1. RbTl2NbSe4 (space group I-42m): HSE06 lowest q = 0 optical phonon frequency ν_opt (minus sign if imaginary) 27.40 cm⁻¹
2. ZrCuIn2 (space group P4/mmm, No. 123), on the lattice of ZrAgIn2: MACE-MPA-0 (machine-learned potential) lowest q = 0 optical phonon frequency ν_opt (minus sign if imaginary) -33.98 cm⁻¹
3. Mg3ZnS3Te (space group R3m, No. 160): PBEsol lowest q = 0 optical phonon frequency ν_opt (minus sign if imaginary) 74.88 cm⁻¹, mean clamped-ion dielectric constant 5.117, directionally averaged long-wavelength refractive index 2.262
4. Ga3BP4 (space group R3m), +2% uniaxial strain along [0001], other dimensions held: r²SCAN lowest q = 0 optical phonon frequency ν_opt (minus sign if imaginary) 74.68 cm⁻¹
5. Cd2CoSn (space group P6_3/mmc, No. 194): HSE06 lowest q = 0 optical phonon frequency ν_opt (minus sign if imaginary) 65.69 cm⁻¹
6. Mg8SeSTe6 (space group Pm), +2% uniaxial strain along [010]: HISS lowest q = 0 optical phonon frequency ν_opt (minus sign if imaginary) 46.00 cm⁻¹
7. MgZn3Se3Te (space group P3m1): r²SCAN lowest q = 0 optical phonon frequency ν_opt (minus sign if imaginary) 40.10 cm⁻¹, lattice thermal conductivity (κxx + κyy + κzz)/3 at room temperature 10.20 W/m·K, phonon thermal conductivity perpendicular to the c-axis at room temperature 11.50 W/m·K, c-axis component of the lattice thermal conductivity tensor at room temperature 7.588 W/m·K, isotropic average of the lattice thermal conductivity tensor at room temperature in the absence of isotopic disorder 10.72 W/m·K
8. AuIn3As2Te2 (space group P-4m2, No. 115), at 4 GPa: PET-OMat-S (machine-learned potential) lowest q = 0 optical phonon frequency ν_opt (minus sign if imaginary) 12.18 cm⁻¹
9. HfNbC (space group Pmn2_1, No. 31): PET-OMat-S (machine-learned potential) lowest q = 0 optical phonon frequency ν_opt (minus sign if imaginary) 75.59 cm⁻¹
10. TaIrGe (space group F-43m, No. 216), -1% biaxial strain in the (110) plane: PBEsol lowest q = 0 optical phonon frequency ν_opt (minus sign if imaginary) 180.4 cm⁻¹, mean clamped-ion dielectric constant 18.33, directionally averaged long-wavelength refractive index 4.282
11. Ga3Al2N4P (space group Cm), +1% biaxial strain in the (010) plane: r²SCAN lowest q = 0 optical phonon frequency ν_opt (minus sign if imaginary) 113.4 cm⁻¹
12. LaAuZnSb2 (space group P3m1): r²SCAN lowest q = 0 optical phonon frequency ν_opt (minus sign if imaginary) 54.50 cm⁻¹
13. SrInBi (space group P3m1, No. 156): PET-OMat-S (machine-learned potential) lowest q = 0 optical phonon frequency ν_opt (minus sign if imaginary) 83.89 cm⁻¹
14. AlB2-type tantalum diboride: r²SCAN lowest q = 0 optical phonon frequency ν_opt (minus sign if imaginary) 404.5 cm⁻¹
15. WTaCu2 (space group P-6m2, No. 187): HSE06 lowest q = 0 optical phonon frequency ν_opt (minus sign if imaginary) 51.92 cm⁻¹
16. TiRu2RhAl2 (space group Cmmm, No. 65), +2.4% uniaxial strain along [010], other dimensions held: HSE06 lowest q = 0 optical phonon frequency ν_opt (minus sign if imaginary) 135.7 cm⁻¹